Simulation summary

| crystal | space group | case | method | result |
|---|---|---|---|---|
| LiNbIrAl | P-42m | (100) biaxial strain, ε = +1.6% | r²SCAN+SOC | density of states N(E) averaged over approximately EF ± 0.4 eV 0.204 states/eV per atom |
| TaMo2 | Fd-3m | in the TaV2 lattice | GGA-PBEsol | density of states N(E) averaged over approximately EF ± 0.2 eV 1.107 states/eV per atom; polycrystalline shear modulus in the Voigt-Reuss-Hill approximation 68.17 GPa; Hill-averaged Young's modulus 193.8 GPa; stiffness matrix element C11 477.6 GPa; stiffness matrix element C12 374.8 GPa; stiffness matrix element C44 82.33 GPa |
| Mo2CrRuN4 | P3m1 | ordering with P3m1 symmetry, 4% of pairs unlike | r²SCAN+rVV10 | density of states N(E) averaged over approximately EF ± 0.4 eV 0.577 states/eV per atom; total energy minus that of the P-3m1 configuration in which 18% of pairs are unlike 18.95 meV/atom |
| PrNiSi | I41md | - | SevenNet-0 (machine-learned potential) | cell volume per atom 20 A^3/atom |